{"compound": "CaF2-type nickel disilicide", "system": "W replacing Ni (WNi)", "method": "PBEsol", "remark": "not checked against measurements", "ΔE^f (hydrostatic, ΔV/V_0 = -1.5%) [meV]": 122, "ΔE^f (hydrostatic, ΔV/V_0 = +1.5%) [meV]": -114, "formation energy relative to the unstrained crystal at -2% biaxial strain in the (001) plane [meV]": 179, "formation energy relative to the unstrained crystal at +2% biaxial strain in the (001) plane [meV]": -19, "ΔE_f at -1% strain under uniaxial stress along [100] [meV]": 22, "ΔE_f at +1% strain under uniaxial stress along [100] [meV]": -4}
{"compound": "reaction InCl2(AsH3)(g) → InCl(AsH3)(g) + Cl(g)", "method": "B2GP-PLYP-D3(BJ)//ωB97X-D3(BJ)", "remark": "not checked against measurements", "D_0 [eV]": 1.96}